First-principles data

## monoclinic NiPtAu₂Ag₄ (Pm), SL with (m, n) = (1, 1)
DFT (LDA) results
electronic density of states near the Fermi level (within about 0.4 eV): 0.585 states/eV per atom

## hexagonal MoRuCo (P6₃/mmc)
DFT-r2SCAN results
remark: doubtful: the average over energy may be far from the value at the Fermi level itself, and can even change the other way
electronic density of states near the Fermi level (within about 0.4 eV): 0.697 states/eV per atom